[MACE-MPA-0 (machine-learned potential)] In₆N₂PAs₃ (P3m1): lowest ω_opt(Γ) (< 0 if imaginary) = 26.24 1/cm
[DFT (r2SCAN)] AuCaGe (P-6m2): lowest ω_opt(Γ) (< 0 if imaginary) = 98.64 1/cm
[hybrid DFT (HSE06)] NbTiPb₂O₆ (P4/mmm): lowest ω_opt(Γ) (< 0 if imaginary) = -46.16 1/cm
[DFT (PBEsol)] MnCuAs (P4/nmm), under biaxial strain of -3% in the (001) plane, other dimensions fixed (remark: not the ground state): lowest ω_opt(Γ) (< 0 if imaginary) = 95.14 1/cm
[DFT (PBEsol)] chalcopyrite zinc silicon nitride, at 3 GPa: lowest ω_opt(Γ) (< 0 if imaginary) = 179.9 1/cm, isotropic average of the lattice thermal conductivity tensor at 300 K = 59.58 W m⁻¹ K⁻¹, in-plane (⊥ c) lattice thermal conductivity at 300 K = 58.67 W m⁻¹ K⁻¹, c-axis lattice thermal conductivity at 300 K = 61.38 W m⁻¹ K⁻¹, κl,avg (300 K, no isotope scattering) = 63.07 W m⁻¹ K⁻¹
[hybrid DFT (HSE06)] ottemannite (tin sesquisulfide), +1.5% [010] uniaxial strain: lowest ω_opt(Γ) (< 0 if imaginary) = 23.17 1/cm
[PET-OMat-S (machine-learned potential)] Mg4MnSe2Te3 (Imm2) (remark: not the ground state): lowest ω_opt(Γ) (< 0 if imaginary) = 37.07 1/cm
[HISS] ZnSrSeO₅ (C2/c): lowest ω_opt(Γ) (< 0 if imaginary) = 42.58 1/cm
[GFN1-xTB (tight binding)] Rh7Pt (Fm-3m): lowest ω_opt(Γ) (< 0 if imaginary) = 103.9 1/cm
[HISS] B19 RhMo (Pmma): lowest ω_opt(Γ) (< 0 if imaginary) = -115.9 1/cm
[PET-OMat-S (machine-learned potential)] BiHfAl (P4/nmm), using the MgHfBi cell parameters: lowest ω_opt(Γ) (< 0 if imaginary) = 54.37 1/cm
[vdW-DF] MgTe (R-3m), +2% uniaxial strain along [11-20]: lowest ω_opt(Γ) (< 0 if imaginary) = 57.50 1/cm
[SevenNet-l3i5 (machine-learned potential)] CuYOSe (P4/nmm): lowest ω_opt(Γ) (< 0 if imaginary) = 50.18 1/cm
[MACE-MPA-0 (machine-learned potential)] GaPdYLa (Amm2) (remark: doubtful: it relaxed to a cell whose proportions differ from the given one's by over 8%): lowest ω_opt(Γ) (< 0 if imaginary) = 73.41 1/cm
[DFT (PBEsol)] layered antiperovskite Li7O2Br3 (I4/mmm): lowest ω_opt(Γ) (< 0 if imaginary) = 76.46 1/cm, isotropic average of the lattice thermal conductivity tensor at 300 K = 2.394 W m⁻¹ K⁻¹, in-plane (⊥ c) lattice thermal conductivity at 300 K = 2.843 W m⁻¹ K⁻¹, c-axis lattice thermal conductivity at 300 K = 1.495 W m⁻¹ K⁻¹, κl,avg (300 K, no isotope scattering) = 2.421 W m⁻¹ K⁻¹
[DFT (PBEsol)] CdAg₂SiSe₃Te (Cm), (100) in-plane biaxial strain of +3%: lowest ω_opt(Γ) (< 0 if imaginary) = 27.35 1/cm
[DFT (r2SCAN)] TaAl₂C₃ (P-3m1): lowest ω_opt(Γ) (< 0 if imaginary) = 35.53 1/cm
[MACE-MPA-0 (machine-learned potential)] AuAgBa₂ (P3m1): lowest ω_opt(Γ) (< 0 if imaginary) = 29.56 1/cm
[MACE-MPA-0+D3(BJ) (machine-learned potential)] H₂HgNCl (Pmma), +1% [010] uniaxial strain: lowest ω_opt(Γ) (< 0 if imaginary) = 38.00 1/cm
[DFT (PBEsol)] Cu₂Rh₄Zr₅Hf (I4mm), (110) in-plane biaxial strain of +1.5%: lowest ω_opt(Γ) (< 0 if imaginary) = 35.15 1/cm
[HISS] Mg₄CsPAs₂ (P4/mmm), at 4.5 GPa: lowest ω_opt(Γ) (< 0 if imaginary) = 66.23 1/cm
[DFT (r2SCAN)] Sc3InN4 (I4/mmm), at 1.5 GPa: lowest ω_opt(Γ) (< 0 if imaginary) = 176.7 1/cm, isotropic average of the lattice thermal conductivity tensor at 300 K = 19.49 W m⁻¹ K⁻¹, in-plane (⊥ c) lattice thermal conductivity at 300 K = 20.48 W m⁻¹ K⁻¹, c-axis lattice thermal conductivity at 300 K = 17.53 W m⁻¹ K⁻¹, κl,avg (300 K, no isotope scattering) = 19.52 W m⁻¹ K⁻¹
[HSE06+D3(BJ)] NbOClBr₂ (C2), uniaxially strained by -2.4% along [100], zero transverse strain: lowest ω_opt(Γ) (< 0 if imaginary) = 44.74 1/cm
[SOGGA] L12 trinickel aluminide: lowest ω_opt(Γ) (< 0 if imaginary) = 220.1 1/cm